Calculated properties

Crystal, Space group, Theory, V/N [Å³ per atom]
CaPS₃, "C2/m, no. 12", DFT (LDA), 22.7